Computed values

1. rock salt AlN with Mg on 4.17% of the cation sites and O on 4.17% of the anion sites, stress-free, one quasi-random Al46Mg2N46O2 cell: r²SCAN (remark: not checked against measurements) unit-cell dimension a 4.048 angstrom
2. InGaZnO4 (amorphous, quench rate = 3 K/ps), O atom (bonded to 2 In and 1 Ga at 1.83 to 2.11 Å), defect-free, melt-quenched sample 1: HSE06 on r²SCAN geometries (remark: such values missed their lab check; a learned potential made the glass) NQCC C_Q for ¹⁷O 5.70 MHz
3. cubic palladium (space group Fm-3m), diffusion of interstitial oxygen, P_O2 = 1 bar, hypothetical dilute solution with compound formation suppressed: r²SCAN+rVV10 + harmonic transition-state theory on rescaled r²SCAN geometries and vibrations (remark: the same calculation in r2SCAN missed its lab check on diffusivities; run without spin, though r2SCAN would give the crystal moments) common logarithm of the permeability coefficient in atoms per metre per second at 100 °C 0.6, common logarithm of the permeability coefficient in atoms per metre per second at 400 °C 8.4, common logarithm of the permeability coefficient in atoms per metre per second at 800 °C 12.0
4. α-cristobalite SiO2(101) with 4.9 Q3 silanols (single Si-OH) per nm², reaction O-Zr(NMe2)3* + H → O-Zr(NMe2)2(NMeCH2)* + H2 (hydrogen abstraction by a radical; following O-H* + Zr(NMe2)4 → O-Zr(NMe2)3* + HNMe2; the grafted Zr is bonded to one O and one OH of the surface), 1.63 nm² simulation cell: RPBE//r²SCAN+rVV10 (remark: not checked against measurements; no saddle was found) max(Ej − Ei) over all states i and later states j of the reaction path, including the desorbed state 0.05 eV
5. δ-Pd2Al3 (space group P-3m1): r²SCAN+rVV10//rev-vdW-DF2 (remark: counts from a falsely ferromagnetic state of an element) formation energy from the elements -0.79 eV atom⁻¹
6. clean NiAl(110), surface Al atom (bonded to 6 Ni and 3 Al, and to F and S of the adsorbate; 0.1 Å above the adsorbate-free surface's top heavy atom) beside reacted SF4 (split into S (on Al and Ni), 2 × F (on Al and Ni) and 2 × F (on Al)), at a coverage of 1.08/nm²: r²SCAN+rVV10 (remark: other products may be lower) smallest bonded Al–Ni distance 2.47 angstrom, largest bond length d(Al–Ni) 2.67 angstrom, min. Al-Al bond distance 2.86 angstrom, largest bonded Al–Al distance 2.98 angstrom, Al(surface)-F(adsorbate) bond distance 1.73 angstrom, Al(surface)-S(adsorbate) bond distance 2.42 angstrom
7. gaseous SiMe3(NHSiMe3), name: hexamethyldisilazane (HMDS): ωB97M-V//ωB97X-D3(BJ) nitrogen 2p content of the orbital vacated by vertical electron removal 64 %, carbon 2p content of the orbital vacated by vertical electron removal 27 %, RMS radius of the orbital vacated by vertical ionization 1.9 angstrom
8. Si(100)-p(2×2) (clean, buckled dimers), Si atom (in ClH2Si; bonded to 2 H and Cl, and to Si of the surface) of reacted SiH2Cl2 (split into ClH2Si (on Si) and Cl (on Si)), at a coverage of 0.85/nm²: PBEsol ΔSCF on r²SCAN+rVV10 geometries (remark: not checked against measurements; other products may be lower) Si 2p3/2 BE shift relative to gas-phase SiH2Cl2 (Si bonded to 2 H and 2 Cl) -2.82 eV
9. titanium impurity at the CSL Σ3 (111)[1-10] symmetric tilt boundary in face-centred cubic iridium, one impurity atom per 0.77 nm²: r²SCAN (remark: only its sign was checked against measurements) free-surface minus interface segregation energy per solute atom (Rice-Wang, negative = embrittling), with the most stable site on either fracture surface -0.35 eV, change in work of separation per unit area (solute at its most stable site on either fracture surface) -0.07 J m-2
10. Si-covered Mo(110) surface (atomic Si adlayer), periodic surface cell of 1.12 square nanometres: optB88-vdW//rev-vdW-DF2 integral formation energy per adsorbate at 0.9 nm⁻², SiH4(g)/H2(g) references -1.05 eV, integral formation energy per adsorbate at 2.7 nm⁻², SiH4(g)/H2(g) references -1.11 eV, integral formation energy per adsorbate at 5.3 nm⁻², SiH4(g)/H2(g) references -1.03 eV, integral formation energy per adsorbate at 8.0 nm⁻², SiH4(g)/H2(g) references -0.92 eV, integral formation energy per adsorbate at 10.7 nm⁻², SiH4(g)/H2(g) references -0.89 eV, integral formation energy per adsorbate at 14.3 nm⁻², SiH4(g)/H2(g) references -0.78 eV
11. polar orthorhombic (Pca21) ZrO2 with Ge on 6.25% of the cation sites, (001) film at +1% biaxial strain, one quasi-random Zr30Ge2O64 cell: r²SCAN (remark: not checked against measurements) one third of the trace of the static dielectric tensor at fixed strain 29.3, film k value (static, out-of-plane, fixed strain) 33.0, one third of the trace of the optical dielectric tensor 4.96, static relative permittivity εr along the long axis a at constant strain 20.9, static dielectric constant along b at fixed strain 33.8, static dielectric tensor component ε33 at fixed strain, with 3 along the polar axis c 33.0
12. Ru(0001) fully covered with fcc-site H, surface Ru atom (bonded to 12 Ru; 2.1 Å below the surface's top heavy atom; one of 16 alike): PBEsol ΔSCF on r²SCAN+rVV10 geometries binding energy Eb of the ruthenium 3d5/2 level with respect to the Fermi energy after calibration to one experimental line 280.09 eV, Ru 3d5/2 relative binding energy (substrate line set to zero) 0.10 eV
13. wurtzite AlN alloyed with Y at 16.7% of the cation sites, (0001) epitaxial film, -2% biaxial strain, alloy modeled by one Al40Y8N48 SQS, polarization reversal of 48 formula units along the lowest path found without constraints: r²SCAN (remark: not checked against measurements) polarisation switching barrier 60.5 meV per formula unit
14. amorphous Si3N4 with 4.3 NH2 and 4.3 NH per 100 Å² of surface, Mo(CO)6 adsorbed on a full inhibitor layer of CF3COOH (bound by CF3COOH + NH2* → C2O2F3* + NH3; 3.4 per nm²), less one molecule per cell,, 1.16 nm² periodic slab model: ωB97M-V//r²SCAN+rVV10 (remark: not checked against measurements; one patch of a glass that a learned potential made; the slab has a lower form) molecular adsorption energy (negative if bound) -0.72 eV
15. amorphous In-Zn mixed oxide with a molar In-to-Zn ratio of 1:1, hydroxyl's O at interstitial H (charge +1): r²SCAN with a full core hole (remark: such values missed their lab check; a learned potential made the glass; some sites aren't minima in HSE06; most sites include a lasting rearrangement of the glass) mean O K-edge absorption onset over 15 sites (cross-section threshold 0.25 Mb, 1 eV broadening, calibrated to the measured ZnO peak) 533.19 eV, oxygen K-edge X-ray absorption threshold, lowest of 15 sites, taken where the cross section reaches 0.25 Mb with 1 eV broadening and calibration against the measured peak of ZnO 532.30 eV, O K-edge XANES onset energy (maximum across 15 sites, 0.25 Mb cross-section criterion, 1 eV broadening, energy scale aligned with the measured ZnO peak) 533.90 eV, spread (1 s.d.) of the X-ray absorption onset at the oxygen K edge among 15 sites 0.46 eV, mean O K-edge onset energy of the 5 sites coordinated by 2 In and 1 Zn (at a cross section of 0.25 Mb, 1 eV broadening, aligned to the experimental ZnO peak) 533.05 eV, average K-edge X-ray absorption threshold of the 4 oxygen sites bound to 3 In, taken where the cross section reaches 0.25 Mb with 1 eV broadening and calibration against the measured peak of ZnO 532.92 eV
16. AlHCl(ads) → AlH(ads) + Cl(ads) on CoAl(110) with mixed Al/Co termination: harmonic transition-state theory on RPBE//rev-vdW-DF2 log10 kf(200 °C) in s⁻¹ -0.5, log10 kf(300 °C) in s⁻¹ 1.8, log10 kf(400 °C) in s⁻¹ 3.3, 300 °C reverse rate constant per site at unit coverages, log10(k/s⁻¹) 9.8